First-principles data

a-Si21.2Ta7.4Mg5.6Al3O46.5N16.3 / r2SCAN (remark: a learned potential made the glass) / formation energy per atom: -2.394 eV atom⁻¹
amorphous Si49Al45Ti6 oxynitride with 36% N / r2SCAN (remark: a learned potential made the glass) / formation energy per atom: -2.279 eV atom⁻¹